the gas-phase dissociation Ni(MeCp)F⁻ → NiF⁻ + MeCp | ωB97M-V//ωB97X-D3(BJ) (remark: not checked against measurements; the double hybrid and the other functionals disagree; a ground state's spin is unsure; an electronic state is unsure) | reaction energy for dissociation at 0 K: 3.22 eV
gas-phase dissociation SnHEt2⁻ → SnEt2 + H⁻ | ωB97M-V//ωB97X-D3(BJ) (remark: not checked against measurements) | reaction energy for dissociation at 0 K: 2.89 eV